{"compound": "hydroxylated rutile SnO2(110), with 4.7 terminal OH and 4.7 bridging OH per nm²", "system": "surface Sn atom (bonded to 5 O, and to O of the adsorbate; 1.9 Å below the adsorbate-free surface's top heavy atom) beside the adsorbed product of the step OH* + EtOH → OEt* + H2O, coverage 0.78 per nm²", "method": "r²SCAN+rVV10", "remark": "the product may have lower forms", "d_min(Sn–O) [Å]": 2.07, "max. Sn-O bond distance [Å]": 2.09, "Sn(surface)-O(adsorbate) bond distance [Å]": 2.02}